Simulation summary

crystal & symmetry & system & method & remark & result & expt. \\
\hline
AsPt5Y & P4/mmm, no. 123 & (001)-oriented surface & r2SCAN & - & ΔE_CO* (r2SCAN) -1.57 eV & - \\
Ag2GeHgTe4 & I-42m, no. 121 & - & r2SCAN+rVV10 & - & bulk modulus 46 GPa & - \\
Au3Pb2 & Fdd2, no. 43 & (010)-oriented surface & r2SCAN+rVV10 & - & specific surface energy 0.77 J/m^2 & - \\
Bi3SbTe6 & P21/m, no. 11 & silver at an interstitial site & a hydrogen-like model (on r2SCAN+rVV10's band mass) & a hydrogen-like estimate & position of the defect's donor level below E_CBM 0.00 eV; depth of the defect's deepest level from the nearer band edge 0.00 eV & - \\
Ba2O6PrRu & C2/m, no. 12 & (100)-oriented surface & band alignment (HSE06, as a correction to r2SCAN+rVV10) & from the mean of two faces 1.0 eV apart; about 1.5 eV less on a face of like energy; 4f levels left out & HSE06 CBO vs. InP at the lowest-energy facet 1.63 eV & - \\
B2S6Sr3 & C2/c, no. 15 & (001)-oriented surface & r2SCAN & - & E_vac − E_VBM 4.97 eV & - \\
BCaGaO4 & Ccc2, no. 37 & - & r2SCAN & - & magnetic moment per atom 0.00 μB per atom & - \\
Hf2Ni2Si3 & Cmcm, no. 63 & (010)-oriented surface, no spin & r2SCAN & - & specific surface energy 1.37 J/m^2 & - \\
orthorhombic perovskite InO3Pr & - & - & r2SCAN+rVV10 & 4f levels left out & calculated bandgap 3.42 eV & - \\
Ni2Se2Ta & Pnma, no. 62 & - & r2SCAN+rVV10, harmonic & - & min ω_opt(Γ) (r2SCAN, < 0 if imaginary) 17 cm^-1; r2SCAN maximum zone-center phonon frequency without the nonanalytic correction 313 cm^-1; lowest r2SCAN phonon frequency at zone-boundary points q = G/2 (negative if imaginary) 12 cm^-1; frequency of the leading phonon instability in r²SCAN (negative, 0 if no mode is unstable) 0 cm^-1; maximum phonon energy ħω_max (r²SCAN) 313 cm^-1; average phonon frequency ⟨ω⟩ calculated with r2SCAN 172 cm^-1 & - \\
GeO8Zr3 & I-42m, no. 121 & - & r2SCAN & - & ρ 5.97 g/cm³; formation energy with respect to competing phases 2 meV per atom; atomisation energy per atom 6.91 eV atom⁻¹ & - \\
TiIr3Al2 & P4/mmm & (103) surface & r2SCAN & - & vacuum work function 4.87 eV & - \\
NaGaP & C2/m & (001) surface & r2SCAN+rVV10 & - & specific surface energy 0.33 J/m^2 & - \\
B2CaHfO6 & R-3, no. 148 & - & r2SCAN+rVV10 & - & magnetic moment per atom 0.00 μB per atom & - \\
Si3Ta4V & I4/mcm, no. 140 & (101)-oriented surface & r2SCAN & - & vacuum work function 4.18 eV & - \\
BiPd6Sc & P4/mmm, no. 123 & neutral vacant palladium site & r2SCAN & - & vacancy-induced change in total magnetic moment 0.00 Bohr magnetons & - \\
TlGe3SbTe5 & R3m & - & the study of doping limits (r2SCAN, against HSE06's band edges) & - & upper limit of the Fermi level under n-type doping, measured down from the CBM 0.71 eV; p-type doping limit above the VBM -0.02 eV; lower of the n-type and p-type doping limits -0.02 eV & - \\
Cl4CsFe & Pnma, no. 62 & - & r2SCAN+U+rVV10 & - & magnetic moment per atom 0.00 μB per atom & - \\
O6Sn3W & C2/c, no. 15 & - & r2SCAN+rVV10 & - & shear modulus of elasticity 19 GPa; elastic modulus (E) 49 GPa & - \\
Cl6RbSc2 & C2/m, no. 12 & - & r2SCAN & - & magnetic moment per atom 0.00 μB per atom & - \\
Ta3TeI6Br & P3m1 & - & HSE06+D3 & - & calculated smallest direct band-gap energy Eg,dir 1.11 eV; calculated band gap with SOC 1.02 eV; ρ 7.79 g/cm³; formation energy with respect to competing phases 25 meV per atom & - \\
B5NdNiO10 & P21/c, no. 14 & - & r2SCAN & - & bulk modulus 167 GPa & - \\
Au3In5La2 & Cmc21, no. 36 & - & r2SCAN & - & enthalpy of formation -0.68 eV atom⁻¹ & - \\
ordered BePbSb0.5P1.5 & C2, no. 5 & - & r2SCAN & - & ρ 5.89 g/cm³; formation energy with respect to competing phases 225 meV per atom; atomisation energy per atom 3.27 eV atom⁻¹; electronic DOS g(EF) 0.04 per eV per atom & - \\
Co2FeO4 & Imma, no. 74 & - & HSE06 & - & magnetic moment per atom 0.29 μB per atom & Co2FeO4 (spinel, Fd-3m): saturation moment per atom = 0.143 μB \\
β-Rb2CO3 & Pnma & - & r2SCAN & - & position of the hole polaron level relative to the valence band edge 1.87 eV; hole self-trapping energy 0.845 eV & - \\
Li2O3V & Cmcm, no. 63 & - & r2SCAN+U & - & bulk modulus 94 GPa & - \\
CuPd2Ti & Pmmn, no. 59 & (121)-oriented surface & r2SCAN & - & vacuum work function 4.51 eV & - \\
Ag2BeSiTe4 & I-4 & carriers: electrons & HSE06 & - & HSE06 conduction-band effective mass in the light-mass direction 0.33 mₑ; HSE06 electron effective mass along the heaviest direction 0.41 mₑ; assured conduction-band density of states effective mass at the HSE06 level 0.58 mₑ; electron Fermi-surface complexity factor calculated with the HSE06 hybrid functional 2.1; assured electron complexity factor (HSE06) 2.1; min[E_CB2(k) − E_CB1(k)] for k near the CBM (HSE06) 0.30 eV & - \\
BiSbTe3 & P2/m, no. 10 & substitutional fluorine impurity at the tellurium site & the study of a defect in HSE06 (with r2SCAN+rVV10's lattice and size correction) & - & HSE06 defect acceptor level above the VBM 0.51 eV; HSE06 trap depth of the deepest defect level, relative to the nearest band edge 0.14 eV; HSE06 fluorine donor ionization energy 0.14 eV & - \\
Al2B2CaO7 & R-3c, no. 167 & - & HSE06 & - & calculated bandgap 6.59 eV & - \\
Pb3Sc5 & P63/mcm, no. 193 & - & r2SCAN & - & lowest energy change on exchanging the positions of two dissimilar atoms 3.32 eV & - \\